HISS run on VIr7 [Fm-3m] finished: density of states within about 0.4 eV of the Fermi energy = 0.575 states/eV per atom
PBEsol run on Sr3Si5 [#157], substitutional germanium impurity at the silicon site (Ge_Si) (8-fold site), 1 out of 15 finished: density of states within about 0.4 eV of the Fermi energy = 0.329 states/eV per atom
PBEsol run on Sc4Ir7Ge6 [Im-3m], W substituting for Sc, 1 in 8 finished: density of states within about 0.4 eV of the Fermi energy = 0.446 states/eV per atom
LDA run on IrO2 [P42/mnm] finished: density of states within about 0.4 eV of the Fermi energy = 0.466 states/eV per atom
r²SCAN run on Ti4SiC2As [P-6m2] finished: density of states within about 0.4 eV of the Fermi energy = 0.438 states/eV per atom
v2-sregTM run on Cu4GaP10 [#160], neutral copper interstitial (Cu_i), 30-site supercell finished: density of states within about 0.4 eV of the Fermi energy = 0.241 states/eV per atom
PBEsol run on RuCo2Ni3Al6 [#107], neutral nickel vacancy (V_Ni) (site 2 of 3), 24-site supercell finished: density of states within about 0.4 eV of the Fermi energy = 0.535 states/eV per atom, total spin magnetic moment of the cell = 0.000 μ_B, highest spin moment of any atom = 0.000 μ_B
HSEsol run on VGe2 [I4/mmm], neutral V vacancy, 27-atom cell finished: density of states within about 0.4 eV of the Fermi energy = 0.453 states/eV per atom